Calculated properties

At the PBE level, a (112̄0)-oriented hexagonal close-packed platinum surface (6.9-Å-thick slab) shows a work function of 4.99 eV. Experiment gives Pt (Fm-3m) a work function of 5.6 eV (approximate value).

At the PW91 level, the neutral Cl vacancy (V(Cl)) (site 1 of 2) in a sheet of Sc₄COCl₄ (20-atom supercell) (remark: doubtful) shows a work function of 3.79 eV.